Simulation summary

IrPt2O6 (Pmn21) was studied in DFT-r2SCAN (remark: the magnetic order is undecided), where its largest atomic moment equals 0.30 μB, its magnetisation equals 0.09 T, its size of the spin polarisation at Fermi level equals 22 % and its lead of parallel spins over the best other order equals -0.2 meV per magnetic atom.